According to r2SCAN, the (01-11) facet of LaLi3As2 in #164 (terminated by half a layer of Li, with Li and As beneath, from the bulk band edges) has an electron affinity of 2.6 eV.